Crystal & Symmetry & Case & Theory & Result \\
\hline
BaCuSe2 & P4/nmm & (001) surface, 9.4 Å film & r2SCAN+SOC & surface energy σ 0.3 J/m² \\
RhCu2In & I-4m2 & (100) surface, 3.9 Å film & PBEsol & surface energy σ 1.6 J/m² \\
ordered In₀.₆Al₀.₃Ga₀.₁P₀.₄As₀.₆ & No. 6 & - & MACE-MPA-0 (machine-learned potential) & E_form -0.3 eV/atom \\
SrNi2Ga2 & P4/nmm & (100) surface, 6.3 Å film & OFR2 & vacuum work function 3.5 eV \\